DFT results

| Crystal | Space group | Case | Theory | Seebeck coefficient S at T = 300 K and doping concentration 1e+18 cm⁻³ [μV/K] | Seebeck coefficient S at T = 300 K and doping concentration 1e+19 cm⁻³ [μV/K] | Seebeck coefficient S at T = 300 K and doping concentration 1e+20 cm⁻³ [μV/K] | Seebeck coefficient S at T = 300 K and doping concentration 1e+21 cm⁻³ [μV/K] |
|---|---|---|---|---|---|---|---|
| SeS2 | C2 | holes | HSE06 with spin–orbit coupling | 538 | 341 | 156 | 50 |